Calculations on the point defect Co_Ge in diamond-cubic germanium (at the measured lattice, charge -1, spin 1, about C3v symmetry, nucleus: Co with 4 Ge at 2.36 to 2.39 Å, part of the defect and with the most spin) with r2SCAN on HSE06 geometries (remark: transition-metal guests' couplings missed their lab check; sensitive to the k-mesh; the orbital term is left out, and may be large; in a test radical the isotropic part was over 25% off the all-electron value) yield an A_iso(⁵⁹Co) of -37.0 MHz and a b(⁵⁹Co) (defined by A_∥ = a + 2b) of -22.7 MHz. With r2SCAN+rVV10//rev-vdW-DF2, we obtain for HCO on Cl-precovered Rh(211) (5.6 Cl/nm²) (1.07 nm² cell) (remark: the same calculation in rev-vdW-DF2 missed its lab check on clean surfaces; the slab's lower magnetic state isn't used) a formation energy relative to CH4(g), H2O(g) and H2(g) of 1.74 eV and a change in adsorption energy relative to the clean surface (positive = weaker binding) of 0.78 eV. Calculations on a C atom (in CH3; bonded to 3 H, and to Si of the surface) of reacted AlMe2Cl (split into CH3AlCl (on Si) and CH3 (on Si)) on bare Si(111), with adatoms and rest atoms (2×2) (coverage 0.65 per nm²) with HSE06 ΔSCF on r2SCAN+rVV10 geometries (remark: its lab check passed, but had no case like this; the real surface's full reconstruction is left out; other products may be lower) yield a C 1s core ionization energy (relative to the vacuum level of the surface with no adsorbate, calibrated using one experimental peak) of 288.94 eV. Calculations on gaseous Ta(NH2)2Br3 with ωB97X-D3(BJ) yield an electric dipole magnitude of 2.57 D. With harmonic transition-state theory on rev-vdW-DF2, we obtain for the dissociation of adsorbed Al(N(CH3)2)2Cl into adsorbed Al(N(CH3)2)2 and Cl on Al-terminated Ni2Al3(10-11) (remark: this method missed its lab check on barriers) a log10 of the forward rate coefficient in s⁻¹ at 200 °C of 3.9, a log10 of the forward rate coefficient in s⁻¹ at 300 °C of 5.7, a log10 of the forward rate coefficient in s⁻¹ at 400 °C of 7.0, a common logarithm of the rate constant of the back reaction in s⁻¹ per site, at 300 °C and unit coverages of 8.2 and a log10 of the reactive sticking coefficient at 300 °C of 0.0. Calculations on a Zn atom (bonded to 4 O at 1.89 to 2.09 Å) in amorphous In-Ga-Zn-O (In:Ga:Zn = 1:3:6) (defect-free, quenched sample 7) with HSE06 on r2SCAN geometries (remark: such values missed their lab check; a learned potential made the glass; the sign means little, as η is near 1) yield a C_Q(⁶⁷Zn) of -27.5 MHz. Calculations on the reaction Ru(chd)(CO)3* → Ru(cyclo[CH2CHCHCHCHCH])(CO)3* + H* on Al-terminated RuAl(100) precovered with 1.2 chd per nm² (1.61 nm² cell, chd: 1,3-cyclohexadiene) with harmonic transition-state theory on optB88-vdW//rev-vdW-DF2 (remark: the same calculation in rev-vdW-DF2 missed its lab check on clean surfaces' barriers; may be too fast, as any rise to the separated fragments isn't counted) yield a log10 of the forward rate coefficient in s⁻¹ at 200 °C of 2.9, a log10 of the forward rate coefficient in s⁻¹ at 300 °C of 4.8 and a log10 of the forward rate coefficient in s⁻¹ at 400 °C of 6.2. Calculations on the surface reaction TiF4* → TiF3* + F* on aluminum-terminated Al3Ti(110) precovered with 5.7 C2H5/nm² (1.4 nm² cell) with harmonic transition-state theory on rev-vdW-DF2 (remark: this method missed its lab check on clean surfaces' barriers; the barrier may be too high, as the path starts above the reactants' lowest state; the saddle has no imaginary mode on a rigid slab; the layer rearranges into a higher form than its reference, and a lower one may exist; any barrier to entering the layer is left out; may be too fast, as any rise to the separated fragments isn't counted) yield a log10 γ (reaction probability per gas-phase collision with the surface, no blocking by the layer, 300 °C) of -6.4. With r2SCAN on HSE06 geometries, we obtain for the point defect Ru_Zr in baddeleyite (zirconium oxide) (charge -3, spin 1/2, about C1 symmetry, nucleus: O with 2 Zr at 1.92 to 2.00 Å, 2.89 Å from the atom with the most spin) (remark: this charge is never the stable one; the sign means little, as η is near 1) an eQV_zz/h at the ¹⁷O nucleus of 1.27 MHz. With r2SCAN, we obtain for the (H_i + Vac_O) complex in wurtzite beryllia (charge -1, Cs symmetry, local vibrational mode: the 2nd highest of 3) a harmonic vibrational wavenumber of 1696 cm-1 and a harmonic vibrational frequency of the deuterated defect (H → D) of 1258 cm-1. Calculations on an O atom (bonded to 1 In and 2 Ga; 3.47 Å from the defect) at interstitial H (charge -1; as H on metal; nearest metals In at 1.8 Å, Ga at 2.5 Å, Ga at 2.8 Å, Ga at 2.9 Å and Ga at 3.0 Å) in amorphous indium gallium oxide with an atomic In:Ga ratio of 2:1 with r2SCAN (remark: not checked against measurements; a learned potential made the glass; usually not the lowest form at this charge; includes a lasting rearrangement of the glass; without the cell's charged background, about 0.2 eV higher per unit of positive charge; with the core hole its sign may differ) yield an O 1s binding energy shift without final-state effects, relative to the O average in the defect-free film of 0.52 eV and a defect-induced initial-state shift in the O 1s binding energy of the same atom of 0.24 eV. With HSE06 on r2SCAN geometries, we obtain for an In atom (with a share of the trapped electrons; neighbours O at 2.12, 2.19 and 2.28 Å; H at 2.18 Å; nearest metal In at 2.87 Å; 2.06 Å from the defect) at an O vacancy holding one H (charge -1; as H on metal; the missing O was bonded to 1 In and 2 Ga; nearest metals Ga at 1.8 Å, In at 2.1 Å, Ga at 2.4 Å, In at 3.0 Å and Ga at 3.6 Å) in amorphous indium gallium oxide with an atomic In:Ga ratio of 1:2 (remark: such values missed their lab check, which had only other elements; a learned potential made the glass; it may ionize in a larger cell; metals trap two of the electrons, and in HSE06 such forms are almost never as stable as charge +1) a nuclear quadrupole interaction constant C_Q(¹¹⁵In) of -346 MHz and an asymmetry parameter of the nuclear quadrupole interaction of 0.35. With r2SCAN+rVV10, we obtain for a surface Ti atom (bonded to 8 Si, and to Si of the adsorbate; level with the adsorbate-free surface's top heavy atom; one of 2 alike) beside reacted SiI4 (split into Si (on Si and Ti) and 4 × I (on Ti)) on TiSi2(001) (Strukturbericht C54, clean surface) (coverage 0.64 per nm²) (remark: the thin slab distorts; the surface is metastable, as it has a lower form; other products may be lower) a shortest Ti–Si bond of 2.54 Å, a longest Ti–Si bond length of 2.89 Å and a distance from surface Ti to the bonded Si atom of the adsorbate of 2.86 Å. Calculations on a Si dangling bond (backed by two Si and one Ge, a centre of the Pb family) with added O near the interface of SiO2 on Si0.75Ge0.25(001) strained to Si (0.9 Å into the Si0.75Ge0.25 from interface 1) with r2SCAN (remark: one site in one model; the site was built around H, so may be tight; a lower structure may be missing; the passivant also bonds to other atoms; includes a wider rearrangement of the stack; not checked against measurements) yield an E_b(O) at constant q = +1 (vs. free O atom, E_b > 0 means bound) of 7.84 eV. Calculations on an O atom (in C4H10AlO3; bonded to O and C) of the adsorbed product of the step O-AlEt2* + O3 → O-AlEt(OOOEt)* (earlier: AlEt3 monomer binds at O-H and loses Et as C2H6) on α-cristobalite SiO2(101) with 4.9 single silanols per nm² (coverage 0.61 per nm²) with r2SCAN ΔSCF on r2SCAN+rVV10 geometries (remark: not checked against measurements; the product may have lower forms) yield an O 1s binding energy shift relative to O bonded to O in gas-phase O3 of -3.00 eV, an O 1s core-level shift in the initial-state approximation (referenced to O bonded to O in gas-phase O3) of -1.42 eV and a ΔBE_final-state(O 1s) relative to O bonded to O in O3(g) of -1.58 eV. Calculations on gaseous ZnH(NEt2) (name: (diethylamido)hydridozinc) with G0W0@ωB97X-D3(BJ)//ωB97X-D3(BJ) (remark: not checked against measurements) yield an ionisation energy of occupied level 8, counted from the highest, degenerate levels grouped of 14.6 eV, an ionisation energy of occupied level 9, counted from the highest, degenerate levels grouped of 15.3 eV, an ionisation energy of occupied level 10, counted from the highest, degenerate levels grouped of 15.6 eV, an ionisation energy of occupied level 11, counted from the highest, degenerate levels grouped of 15.9 eV, an ionisation energy of occupied level 12, counted from the highest, degenerate levels grouped of 16.8 eV and an ionisation energy of occupied level 13, counted from the highest, degenerate levels grouped of 16.9 eV.